Calculated properties

Within r2SCAN on HSE06 geometries, Ga at the Mg position adjacent to Li at the Mg position in magnesia (charge +1, spin 1/2, about Cs symmetry, nucleus: O with 5 Mg at 2.14 to 2.22 Å and 1 Li at 2.31 Å, with the most spin) (remark: HSE06, which gave the structure, may spread the hole too far) is found to have a quadrupole coupling eQVzz/h of ¹⁷O of -8.46 MHz and a net spin on the atom (in its Voronoi cell) of 0.445 electrons.

Ti at the Hf position adjacent to the Li interstitial in m-hafnium dioxide (charge -1, spin 1, about C1 symmetry, nucleus: O with 3 Hf at 2.09 to 2.18 Å and 1 Ti at 2.19 Å, 2.19 Å from the atom with the most spin) was studied in DD-PBE0 on HSE06 geometries (remark: the sign means little, as η is near 1), where its quadrupole coupling eQVzz/h of ¹⁷O equals -0.48 MHz.

Al on Hf's site next to Y on Hf's site in HfZrO4 [Pc] (polar orthorhombic phase, Hf and Zr in alternate (001) planes, charge -1, spin 1/2, about C1 symmetry, nucleus: O with 1 Al at 1.99 Å, 1 Hf at 2.06 Å, 1 Zr at 2.21 Å and 1 O at 2.29 Å, 2.29 Å from the atom with the most spin) was studied in r2SCAN on HSE06 geometries (remark: this charge is never the stable one), where its quadrupole coupling eQVzz/h of ¹⁷O equals -3.40 MHz and its net spin on the atom (in its Voronoi cell) equals 0.272 electrons.

Within PBEsol on HSE06 geometries, N at the O position adjacent to Si at the Al position in sapphire (aluminium oxide) (charge -1, spin 1/2, about C1 symmetry, nucleus: O with 1 Si at 1.76 Å and 3 Al at 1.88 to 2.07 Å, 1.76 Å from the atom with the most spin, mean of 2 alike) (remark: this charge is never the stable one; the sign means little, as η is near 1) is found to have a quadrupole coupling eQVzz/h of ¹⁷O of 2.51 MHz.

Li at the Zr position in monoclinic zirconium oxide [P2_1/c] (charge -2, spin 1/2, about C1 symmetry, nucleus: O with 2 Zr at 1.96 to 1.99 Å and 1 Li at 2.15 Å, 2.82 Å from the atom with the most spin) was studied in r2SCAN on HSE06 geometries (remark: this charge is never the stable one), where its quadrupole coupling eQVzz/h of ¹⁷O equals 1.25 MHz and its net spin on the atom (in its Voronoi cell) equals 0.029 electrons.

Within r2SCAN on HSE06 geometries, W at the Ge position in argutite (germanium oxide) (charge +1, spin 1/2, about D2h symmetry, nucleus: O with 3 Ge at 1.85 to 1.92 Å, 4.51 Å from the atom with the most spin, mean of 4 alike) is found to have a quadrupole coupling eQVzz/h of ¹⁷O of 7.71 MHz and a net spin on the atom (in its Voronoi cell) of 0.003 electrons.

Within DD-PBE0 on HSE06 geometries, Zr at the Si position adjacent to Zr at the Si position in alpha-quartz silicon dioxide (charge -1, spin 1/2, about C1 symmetry, nucleus: O with 2 Zr at 1.93 to 1.98 Å, 1.98 Å from the atom with the most spin) (remark: a lower, rearranged state exists; the sign means little, as η is near 1) is found to have a quadrupole coupling eQVzz/h of ¹⁷O of -1.36 MHz.

Fe on Y's site in cubic Y2O3 [Ia-3] (charge -1, spin 2, on the Y site with 6 O at a mean 2.28 Å, about Ci symmetry, nucleus: O with 1 Fe at 2.23 Å and 3 Y at 2.24 to 2.30 Å, 2.23 Å from the atom with the most spin, mean of 2 alike) was studied in r2SCAN on HSE06 geometries, where its quadrupole coupling eQVzz/h of ¹⁷O equals -1.98 MHz and its net spin on the atom (in its Voronoi cell) equals 0.053 electrons.

Te at the O position in bixbyite indium sesquioxide (charge +1, spin 1/2, about C1 symmetry, nucleus: O with 4 In at 2.17 to 2.26 Å, 3.51 Å from the atom with the most spin) was studied in r2SCAN on HSE06 geometries (remark: this charge is never the stable one), where its quadrupole coupling eQVzz/h of ¹⁷O equals 2.18 MHz and its net spin on the atom (in its Voronoi cell) equals 0.041 electrons.

Within r2SCAN on HSE06 geometries, a Si-on-Hf antisite adjacent to the H interstitial in zircon-type hafnium orthosilicate (charge 0, spin 1/2, about C1 symmetry, nucleus: O with 1 H at 0.98 Å, 1 Si at 1.64 Å and 1 Hf at 2.28 Å, 2.87 Å from the atom with the most spin) (remark: this charge is never the stable one) is found to have a quadrupole coupling eQVzz/h of ¹⁷O of -6.29 MHz and a net spin on the atom (in its Voronoi cell) of 0.027 electrons.

Sc at the La position in hexagonal lanthanum(III) oxide (charge +1, spin 1/2, about Cs symmetry, nucleus: O with 5 La at 2.74 to 2.80 Å and 6 O at 3.00 to 3.13 Å, with the most spin) was studied in r2SCAN on HSE06 geometries, where its quadrupole coupling eQVzz/h of ¹⁷O equals -13.7 MHz and its net spin on the atom (in its Voronoi cell) equals 0.752 electrons.

Within r2SCAN on HSE06 geometries, Zn at the Ga position adjacent to Zn at the Ga position in monoclinic gallia (charge -1, spin 1/2, on the Ga site with 4 O at a mean 1.84 Å and the Ga site with 4 O at a mean 1.84 Å, about Cs symmetry, nucleus: O with 1 Ga at 1.97 Å and 2 Zn at 1.99 Å, with the most spin) is found to have a quadrupole coupling eQVzz/h of ¹⁷O of -10.5 MHz and a net spin on the atom (in its Voronoi cell) of 0.741 electrons.

Ga at the Ti position adjacent to a vacancy on the O sublattice in rutile (titania) (charge 0, spin 1/2, about C1 symmetry, nucleus: O with 3 Ti at 1.85 to 2.02 Å, 2.02 Å from the atom with the most spin) was studied in r2SCAN on HSE06 geometries (remark: the defect's images may have set the spin's place), where its quadrupole coupling eQVzz/h of ¹⁷O equals 1.15 MHz and its net spin on the atom (in its Voronoi cell) equals 0.010 electrons.

Within hybrid DFT (HSE06), Cu at the Zn position adjacent to Li at the Zn position in zinc(II) oxide (charge -1, spin 1/2, about Cs symmetry, nucleus: O with 3 Zn at 1.96 to 1.97 Å and 1 Cu at 2.01 Å, 2.01 Å from the atom with the most spin, mean of 2 alike) (remark: the sign means little, as η is near 1) is found to have a quadrupole coupling eQVzz/h of ¹⁷O of 0.61 MHz and a field-gradient asymmetry η of 0.91.

Within r2SCAN on HSE06 geometries, N at the O position adjacent to Zn at the Sn position in rutile stannic oxide (charge -2, spin 1/2, about C2v symmetry, nucleus: O with 2 Sn at 1.98 to 2.00 Å and 1 Zn at 2.14 Å, 2.95 Å from the atom with the most spin, mean of 4 alike) (remark: the sign means little, as η is near 1) is found to have a quadrupole coupling eQVzz/h of ¹⁷O of 5.61 MHz.

Os at the Ti position in antiferrodistortive strontium titanium oxide (charge +1, spin 3/2, about C1 symmetry, nucleus: O with 1 Os at 1.95 Å, 1 Ti at 2.00 Å and 2 Sr at 2.69 to 2.78 Å, 1.95 Å from the atom with the most spin) was studied in r2SCAN on HSE06 geometries (remark: some of the distortion may be the host's own), where its quadrupole coupling eQVzz/h of ¹⁷O equals -3.74 MHz and its net spin on the atom (in its Voronoi cell) equals 0.141 electrons.